CsRb3TlBr5 (P1) | DFT (LDA) (remark: doubtful: it includes the strain energy of another functional's geometry) | formation enthalpy: -1.78 eV per atom